DFT results

formula, space group, method, remark, result
InWTaC, "P6̄m2, no. 187", PET-MAD-S 1.6 (machine-learned potential), -, C44 92.48 GPa; Poisson's ratio (Voigt–Reuss–Hill average) 0.268; longitudinal acoustic velocity (polycrystalline average) 4.506 km/s; transverse sound velocity vt of the polycrystalline aggregate 2.537 km/s; elastic Debye temperature θD 339.8 K
Al₂AuPt₂Ru, "P4̄m2, no. 115", DFT-r2SCAN, doubtful, electrical resistivity at 300 K 29 micro-ohm cm